r2SCAN+rVV10 gives a lone Ru ad-atom directly on InAs(110), with no layer in between (remark: the adatom is metastable, as it's lower once it enters or rearranges the surface; functionals disagree on its spin) a closest As separation at the energetically most favourable adsorption site of 2.27 angstrom, a zad − z_top(clean) at the lowest-energy site of 1.00 angstrom, a q_Bader at the most stable adsorption site of -0.15 e and an abs(ms) of the adatom from Hirshfeld partitioning, lowest-energy adsorption site of 1.66 μ_B.